{"formula": "SrTiNi2Sb2(11-20)", "sg": "R3m", "case": "4.3 Å thick film", "xc": "PBE", "mean nearest-neighbor separation [angstrom]": 2.456, "film thickness measured between the outermost atomic centers [angstrom]": 2.814, "closest atom–atom distance [angstrom]": 2.234}
{"formula": "ScGaN2", "sg": "P3m1", "case": "(11-20) surface, 6.8 Å film", "xc": "PBE", "mean nearest-neighbor separation [angstrom]": 1.945, "film thickness measured between the outermost atomic centers [angstrom]": 5.265, "closest atom–atom distance [angstrom]": 1.874}
{"formula": "wurtzite zinc sulphide(10-10)", "sg": "P6_3mc", "case": "9.7 Å thick film", "xc": "LDA", "mean nearest-neighbor separation [angstrom]": 2.235, "film thickness measured between the outermost atomic centers [angstrom]": 7.869, "closest atom–atom distance [angstrom]": 2.172}
{"formula": "LiBC5", "sg": "Amm2", "case": "(010) surface, 7.6 Å film", "xc": "PBE", "mean nearest-neighbor separation [angstrom]": 1.498, "film thickness measured between the outermost atomic centers [angstrom]": 6.440, "closest atom–atom distance [angstrom]": 1.253}
{"formula": "ScGaAl2N4", "sg": "Cm", "case": "(010) surface, 8.1 Å film", "xc": "PBE", "mean nearest-neighbor separation [angstrom]": 1.891, "film thickness measured between the outermost atomic centers [angstrom]": 6.864, "closest atom–atom distance [angstrom]": 1.800}
{"formula": "ScAl3N4(11-20)", "sg": "P3m1", "case": "6.4 Å thick film", "xc": "r2SCAN", "mean nearest-neighbor separation [angstrom]": 1.851, "film thickness measured between the outermost atomic centers [angstrom]": 5.268, "closest atom–atom distance [angstrom]": 1.787}
{"formula": "TiNbC2(11-20)", "sg": "R-3m", "case": "4.6 Å thick film", "xc": "PBEsol", "mean nearest-neighbor separation [angstrom]": 2.130, "film thickness measured between the outermost atomic centers [angstrom]": 3.097, "closest atom–atom distance [angstrom]": 2.069}
{"formula": "Si5C", "sg": "Imm2", "case": "(100) surface, 7.1 Å film", "xc": "PBEsol", "mean nearest-neighbor separation [angstrom]": 2.005, "film thickness measured between the outermost atomic centers [angstrom]": 5.885, "closest atom–atom distance [angstrom]": 1.801}
{"formula": "Al3P2As", "sg": "Imm2", "case": "(010) surface, 17.6 Å film", "xc": "PBEsol", "mean nearest-neighbor separation [angstrom]": 2.367, "film thickness measured between the outermost atomic centers [angstrom]": 16.04, "closest atom–atom distance [angstrom]": 2.329}
{"formula": "hexagonal close-packed ruthenium(10-10)", "case": "11.8 Å thick film", "xc": "PBE", "mean nearest-neighbor separation [angstrom]": 2.636, "film thickness measured between the outermost atomic centers [angstrom]": 9.991, "closest atom–atom distance [angstrom]": 2.616}
{"formula": "indium(III) telluride (In2Te3)", "sg": "R-3m", "case": "two-dimensional structure, 3-layer-thick film", "xc": "PBE+D3(BJ)", "mean nearest-neighbor separation [angstrom]": 2.940, "out-of-plane distance between the outermost atoms [angstrom]": 25.73, "average layer-to-layer distance [angstrom]": 9.410}
{"formula": "magnesium metasilicate (MgSiO3)", "case": "film, in (100) orientation,, thickness ≈ 10 Å, indices referred to the ordered cell, Sn substituted for the outermost Si", "xc": "PBEsol", "mean nearest-neighbor separation [angstrom]": 1.863, "out-of-plane distance between the outermost atoms [angstrom]": 9.881, "nearest-neighbour separation between a substitutional atom and the host film [angstrom]": 1.924}
{"formula": "bcc iron(001)", "sg": "Im-3m", "case": "9.9 Å thick film", "xc": "PBE", "mean nearest-neighbor separation [angstrom]": 2.452, "film thickness measured between the outermost atomic centers [angstrom]": 8.553, "closest atom–atom distance [angstrom]": 2.443}
{"formula": "GaAl3PAs3", "sg": "R3m", "case": "(11-20) surface, 6.0 Å film", "xc": "PBE", "mean nearest-neighbor separation [angstrom]": 2.427, "film thickness measured between the outermost atomic centers [angstrom]": 4.527, "closest atom–atom distance [angstrom]": 2.340}
{"formula": "SiGe5As3P3", "case": "two-dimensional structure", "xc": "PBE", "mean nearest-neighbor separation [angstrom]": 2.381, "out-of-plane distance between the outermost atoms [angstrom]": 5.065, "lattice parameter a [angstrom]": 3.715, "unit cell dimension b [angstrom]": 21.59, "mean nearest-neighbour (NN) distance of germanium for a coordination number of 4 [angstrom]": 2.439, "mean nearest-neighbour (NN) distance of silicon for a coordination number of 4 [angstrom]": 2.392}
{"formula": "SnGeSe4", "sg": "P2/m", "case": "sheet, 1 layer", "xc": "PBE+D3(BJ)", "mean nearest-neighbor separation [angstrom]": 2.609, "out-of-plane distance between the outermost atoms [angstrom]": 3.149, "lattice parameter a [angstrom]": 3.707, "unit cell dimension b [angstrom]": 6.432}
{"formula": "B20 RuGe", "sg": "P213", "case": "(001) surface, 4.8 Å film", "xc": "PBEsol", "mean nearest-neighbor separation [angstrom]": 2.392, "film thickness measured between the outermost atomic centers [angstrom]": 3.061, "closest atom–atom distance [angstrom]": 2.389}
{"formula": "W2MoS4Se2", "sg": "Cm", "case": "sheet, 1 layer", "xc": "PBE+D3(BJ)", "mean nearest-neighbor separation [angstrom]": 2.433, "out-of-plane distance between the outermost atoms [angstrom]": 3.320, "lattice parameter a [angstrom]": 3.197, "unit cell dimension b [angstrom]": 16.61}
{"formula": "HfZr2N3(001)", "sg": "I4/mmm", "case": "6.9 Å thick film", "xc": "PBE", "mean nearest-neighbor separation [angstrom]": 2.227, "film thickness measured between the outermost atomic centers [angstrom]": 4.702, "closest atom–atom distance [angstrom]": 2.161}
{"formula": "LaAgSb2", "sg": "P4/nmm", "case": "(100) surface, 6.6 Å film", "xc": "PBEsol", "mean nearest-neighbor separation [angstrom]": 2.941, "film thickness measured between the outermost atomic centers [angstrom]": 4.943, "closest atom–atom distance [angstrom]": 2.718}
{"formula": "hexagonal Ag2O", "sg": "P-3m1", "case": "(10-10) surface, 11.1 Å film", "xc": "PBE", "mean nearest-neighbor separation [angstrom]": 2.251, "film thickness measured between the outermost atomic centers [angstrom]": 9.418, "closest atom–atom distance [angstrom]": 2.193}
{"formula": "CdHgS2", "sg": "Pmn21", "case": "(100) surface, 6.2 Å film", "xc": "PBEsol", "mean nearest-neighbor separation [angstrom]": 2.467, "film thickness measured between the outermost atomic centers [angstrom]": 4.441, "closest atom–atom distance [angstrom]": 2.434}
{"formula": "InGa2As3(010)", "sg": "Imm2", "case": "6.1 Å thick film", "xc": "LDA", "mean nearest-neighbor separation [angstrom]": 2.464, "film thickness measured between the outermost atomic centers [angstrom]": 4.709, "closest atom–atom distance [angstrom]": 2.434}
{"formula": "InGaBi2", "sg": "R-3m", "case": "(11-20) surface, 8.5 Å film", "xc": "PBE", "mean nearest-neighbor separation [angstrom]": 3.005, "film thickness measured between the outermost atomic centers [angstrom]": 7.235, "closest atom–atom distance [angstrom]": 2.913}